- HfZrSiPd [Pm]: r2SCAN+rVV10 average DOS within approximately ±0.2 eV of the Fermi level 0.680 states/eV per atom
- TiNbSi4 [F222]: GGA-PBE average DOS within approximately ±0.2 eV of the Fermi level 0.256 states/eV per atom
- CoPd [Pm-3m]: DFT-LDA average DOS within approximately ±0.2 eV of the Fermi level 1.696 states/eV per atom, average electron speed at the Fermi level 2.358 10⁵ m/s, spin polarisation of the electronic states near the Fermi level -83.58 %, maximum local spin moment 1.892 μ_B [observed: CoPd (phase not stated): ordered moment = 2 μB (for Co, neutron diffraction)]
- IrGe [Pnma], under biaxial strain of -1% in the (001) plane: WC average DOS within approximately ±0.2 eV of the Fermi level 0.536 states/eV per atom
- TaMo3C4 [Pm-3m], at the lattice parameters of TaV3C4: DFT-LDA (remark: doubtful) average DOS within approximately ±0.2 eV of the Fermi level 0.499 states/eV per atom
- PdCoOS [R3m], -2% biaxial strain in the (11-20) plane: GGA-PBE (remark: doubtful) average DOS within approximately ±0.2 eV of the Fermi level 0.336 states/eV per atom
- GeSiCSn [Cm], under biaxial strain of -0.75% in the (100) plane: GGA-PBE average DOS within approximately ±0.2 eV of the Fermi level 0.314 states/eV per atom, E_strain 0.988 meV/atom, average in-plane stress (tensile positive) -0.982 GPa
- NaCl-type cadmium selenide: DFT-LDA (remark: doubtful) average DOS within approximately ±0.2 eV of the Fermi level 0.190 states/eV per atom
- MnFe3PdNi3 [P4mm], -1% [110] uniaxial strain: GGA-PBE average DOS within approximately ±0.2 eV of the Fermi level 0.752 states/eV per atom, spin polarisation of the electronic states near the Fermi level -51.35 %, maximum local spin moment 3.462 μ_B, E_strain 0.484 meV/atom, σ (uniaxial, tension positive) -1.174 GPa
- InH2F [P4/mmm]: GGA-PBE average DOS within approximately ±0.2 eV of the Fermi level 0.072 states/eV per atom
- ordered Hf0.2Zr0.4Ti0.4N [R3m]: GGA-PBEsol average DOS within approximately ±0.2 eV of the Fermi level 0.361 states/eV per atom
- Cu2NiAg [R3m]: GGA-PBE average DOS within approximately ±0.2 eV of the Fermi level 0.537 states/eV per atom, average electron speed at the Fermi level 5.380 10⁵ m/s
- NiZnInSb [P3m1]: GGA-PBE average DOS within approximately ±0.2 eV of the Fermi level 0.395 states/eV per atom, average electron speed at the Fermi level 7.698 10⁵ m/s
- TaNb2B2 [P4/mbm], under biaxial strain of +1.5% in the (001) plane: DFT-LDA average DOS within approximately ±0.2 eV of the Fermi level 0.293 states/eV per atom
- NbWS3Se [P3m1], under biaxial strain of +2% in the (0001) plane: GFN1-xTB (tight binding) average DOS within approximately ±0.2 eV of the Fermi level 0.778 states/eV per atom, E_strain 7.491 meV/atom, average in-plane stress (tensile positive) 3.261 GPa
- yuanjiangite (AuSn), under biaxial strain of +1% in the (10-10) plane: r2SCAN meta-GGA average DOS within approximately ±0.2 eV of the Fermi level 0.311 states/eV per atom, average electron speed at the Fermi level 11.82 10⁵ m/s, average in-plane stress (tensile positive) 0.650 GPa